{"formula": "PdSe₂O₅", "sg": "C2/c", "case": "biaxial ε∥ = -2%, (010) plane", "xc": "HSE06@PBE", "theoretical lowest direct band-gap energy E_dir [eV]": 2.430}
{"formula": "Fe2CoNi5", "sg": "P4/mmm", "xc": "PBE", "net magnetic moment μ [μ_B/atom]": 1.29}
{"formula": "PtRuGeSi", "sg": "Pm", "xc": "AM05", "remark": "doubtful: it includes the strain energy of another functional's geometry", "formation energy per atom [eV atom⁻¹]": -0.58}
{"formula": "carbon (C)", "case": "sheet, in-plane strain: +1.6%, biaxial", "xc": "PBEsol", "remark": "doubtful", "vacuum work function [eV]": 4.44}
{"formula": "Zn₂SSe", "sg": "P3m1", "case": "biaxial ε∥ = +0.75%, (0001) plane", "xc": "r²SCAN", "a [Å]": 3.932, "c-axis length [Å]": 6.384, "calculated density [g cm⁻³]": 4.698, "avg. NN distance rNN [Å]": 2.371, "minimum first-shell distance around Zn [Å]": 2.336, "maximum distance from Zn to its first-shell neighbors [Å]": 2.459}
{"formula": "BaMn₂Bi₂", "sg": "I4/mmm", "case": "biaxial ε∥ = +1.2%, (100) plane", "xc": "r²SCAN", "net magnetic moment μ [μ_B/atom]": 0.00}
{"formula": "Sc₂GaAlN₄", "sg": "P3m1", "xc": "PBE", "directionally averaged hole effective mass (harmonic mean) [m0]": 3.358}
{"formula": "Ba₃HfTi₂O₉", "sg": "P4/mmm", "xc": "PBE", "formation energy per atom [eV atom⁻¹]": -3.21}